## Zn₆S₅Te [#156]
PET-OMat-S (machine-learned potential) results
E_f: -0.72 eV per atom

## Ag₂AsO₃F [#15], -4.5% uniaxial strain along [100]
SevenNet-0 (machine-learned potential) results
ΔE vs. the undeformed cell: 2.265 meV/atom
uniaxial stress (tension positive): -0.970 GPa

## Ru-Ni-Al compound RuNiAl₂ [#123], +2% biaxial strain in the (110) plane, other dimensions held
LAK results
DOS within ~0.2 eV of EF: 0.339 states/eV per atom
average Fermi velocity: 5.367 10⁵ m/s

## HfSiC₂ [#160]
DFT (PBE) results
mean atomic volume: 13.3 Å3/atom